First-principles data

- trigonal intermetallic IrNi$_3$Cu$_2$ (P-3m1, No. 164): r2SCAN density 11.84 g/cm^3, mean nearest-neighbour distance 2.513 Å, length of lattice vector a 5.068 Å, unit cell dimension c 6.246 Å, average nearest-neighbor distance at the 12-coordinate Ir site 2.542 Å
- Hg2SSe (R3m), R3m order with 12% unlike pairs: r2SCAN density 7.624 g/cm^3, mean nearest-neighbour distance 2.614 Å, length of lattice vector a 4.286 Å, unit cell dimension c 84.14 Å
- monoclinic Cl$_4$S$_2$Sc$_4$SeTe (Cm, No. 8): HSE06+D3 density 3.198 g/cm^3, mean nearest-neighbour distance 2.594 Å, length of lattice vector a 25.73 Å, unit cell dimension b 3.779 Å, unit cell dimension c 6.538 Å, lattice parameter β (conventional cell) 104.7 degrees
- cubic Rn (Fm-3m, No. 225): r2SCAN+D3(BJ) density 5.569 g/cm^3, mean nearest-neighbour distance 4.541 Å, length of lattice vector a 6.421 Å, average nearest-neighbor distance at the 12-coordinate Rn site 4.541 Å
- monoclinic W$_2$Hf$_2$C$_3$ (tungsten hafnium carbide) (C2/m, No. 12): r2SCAN density 14.27 g/cm^3, mean nearest-neighbour distance 2.140 Å, length of lattice vector a 10.72 Å, unit cell dimension b 3.166 Å, unit cell dimension c 5.420 Å, lattice parameter β (conventional cell) 105.7 degrees
- Y3Li4Ge4 (Immm): r2SCAN density 4.710 g/cm^3, mean nearest-neighbour distance 2.683 Å, length of lattice vector a 4.304 Å, unit cell dimension b 6.700 Å, unit cell dimension c 14.30 Å, average nearest-neighbor distance at the 5-coordinate Li site 2.587 Å
- rutile O$_2$W (P4$_2$/mnm, No. 136): r2SCAN+D3(BJ) density 10.83 g/cm^3, mean nearest-neighbour distance 1.967 Å, length of lattice vector a 4.971 Å, unit cell dimension c 2.679 Å, shortest distance between tungsten and a neighbouring atom 1.967 Å [lab value: O2W (P21/c): density 10.8 g/cm³]
- tetragonal Al$_2$Cu$_2$Nb$_2$NiPt (P-4m2, No. 115): r2SCAN density 9.027 g/cm^3, mean nearest-neighbour distance 2.619 Å, length of lattice vector a 4.266 Å, unit cell dimension c 6.275 Å, average nearest-neighbor distance at the 14-coordinate Nb site 2.824 Å
- Sn6Pb2O (P-3m1): PBEsol density 8.506 g/cm^3, mean nearest-neighbour distance 2.671 Å, length of lattice vector a 6.807 Å, unit cell dimension c 5.559 Å, average first-shell bond length around the Sn site 2.475 Å
- rhombohedral Mg$_5$Se$_4$Te (R3m, No. 160): r2SCAN density 3.402 g/cm^3, mean nearest-neighbour distance 2.589 Å, length of lattice vector a 4.270 Å, unit cell dimension c 52.40 Å, average nearest-neighbor distance at the 4-coordinate Mg site 2.619 Å
- Li7Ag2 (P-31m): r2SCAN density 2.765 g/cm^3, mean nearest-neighbour distance 2.793 Å, length of lattice vector a 5.118 Å, unit cell dimension c 6.998 Å, average nearest-neighbor distance at the 12-coordinate Ag site 2.871 Å
- Hg4Cd3Se2Te5 (R3m): r2SCAN density 6.823 g/cm^3, mean nearest-neighbour distance 2.768 Å, length of lattice vector a 4.570 Å, unit cell dimension c 78.14 Å, average nearest-neighbor distance at the 4-coordinate Cd site 2.789 Å
- orthorhombic intermetallic Pt$_3$Ni$_2$Al (Cmmm, No. 65): PBEsol density 15.28 g/cm^3, mean nearest-neighbour distance 2.589 Å, length of lattice vector a 3.858 Å, unit cell dimension b 11.59 Å, unit cell dimension c 7.094 Å, average nearest-neighbor distance at the 12-coordinate Ni site 2.653 Å
- tetragonal intermetallic Fe$_2$NiAl$_3$ (P4/mmm, No. 123): r2SCAN density 6.020 g/cm^3, mean nearest-neighbour distance 2.454 Å, length of lattice vector a 2.868 Å, unit cell dimension c 8.428 Å, average nearest-neighbor distance at the 14-coordinate Ni site 2.645 Å
- orthorhombic intermetallic RhAgCu$_2$ (Pmm2, No. 25): r2SCAN density 10.33 g/cm^3, mean nearest-neighbour distance 2.588 Å, length of lattice vector a 2.681 Å, unit cell dimension b 8.732 Å, unit cell dimension c 4.640 Å, average nearest-neighbor distance at the 12-coordinate Rh site 2.706 Å
- monoclinic Br$_2$GeSeSr$_4$ (P2/m, No. 10): r2SCAN density 4.070 g/cm^3, mean nearest-neighbour distance 3.124 Å, length of lattice vector a 7.900 Å, unit cell dimension b 4.592 Å, unit cell dimension c 7.901 Å, lattice parameter β (conventional cell) 109.6 degrees
- cubic Pt$_2$Si (platinum silicide) (Fm-3m, No. 225): PBEsol density 15.23 g/cm^3, mean nearest-neighbour distance 2.456 Å, length of lattice vector a 5.671 Å, average nearest-neighbor distance at the 4-coordinate Pt site 2.456 Å [lab value: Pt2Si (α, ZrH2 type, I4/mmm): density 15.196 g/cm³ (at 34 at.% Si, X-ray density)]
- orthorhombic La$_3$S$_4$ (lanthanum sulfide) (Cmmm, No. 65): r2SCAN density 4.423 g/cm^3, mean nearest-neighbour distance 2.892 Å, length of lattice vector a 8.326 Å, unit cell dimension b 11.65 Å, unit cell dimension c 4.218 Å, average nearest-neighbor distance at the 6-coordinate La site 2.925 Å [lab value: La3S4 (I-43d): density 5.34 g/cm³ (pycnometry)]
- trigonal intermetallic Ag$_8$Li (P-3m1, No. 164): r2SCAN density 9.413 g/cm^3, mean nearest-neighbour distance 2.852 Å, length of lattice vector a 2.906 Å, unit cell dimension c 20.99 Å, average nearest-neighbor distance at the 12-coordinate Li site 2.839 Å
- rock salt SZr: PBEsol density 5.932 g/cm^3, mean nearest-neighbour distance 2.584 Å, length of lattice vector a 5.168 Å, shortest distance between zirconium and a neighbouring atom 2.584 Å [lab value: a = 5.25 Å (cF8)]
- cubic Cs$_3$RbF$_4$ (cesium rubidium fluoride) (Im-3m, No. 229): PBEsol density 5.229 g/cm^3, mean nearest-neighbour distance 3.068 Å, length of lattice vector a 7.086 Å, average nearest-neighbor distance at the 8-coordinate F site 3.068 Å
- Ta2SiSeTe (P3m1): r2SCAN+D3(BJ) density 9.193 g/cm^3, mean nearest-neighbour distance 2.593 Å, length of lattice vector a 3.635 Å, unit cell dimension c 9.416 Å, average nearest-neighbor distance at the 6-coordinate Si site 2.498 Å
- Ni2BC (P21/m): r2SCAN density 7.238 g/cm^3, mean nearest-neighbour distance 1.807 Å
- hexagonal Ge$_3$Pd$_7$Si (P-6m2, No. 187): PBEsol density 9.912 g/cm^3, mean nearest-neighbour distance 2.542 Å, length of lattice vector a 4.153 Å, unit cell dimension c 11.11 Å, average first-shell bond length around the Pd site 2.738 Å